crystal, symmetry, theory, energy of mixing from RbCl and RbH in the Fm-3m structure [meV/atom]
Rb2HCl, P4/mmm, RPA@r2SCAN, 27.88